| crystal | space group | case | functional | result |
|---|---|---|---|---|
| argutite (GeO2) | - | point defect V_Ge⁰, Ge-rich | DFT-r2SCAN | net moment change 0.0 μ_B |
| Si2ON2 | Cmc21 | C on O's site | DFT-HSE06 | ZPL for capture of a valence-band hole (initial charge state -1) 3.43 eV; reorganisation energy λ for hole capture by a centre of charge -1 1.09 eV; mean energy of the phonons coupled to hole capture by a centre of charge -1 83 meV; lower limit of the Huang-Rhys parameter for hole capture at q = -1 13.1; classical NMP hole-capture barrier (initial charge state -1) 1.26 eV; emission maximum assuming radiative hole capture by a center of charge -1 2.34 eV |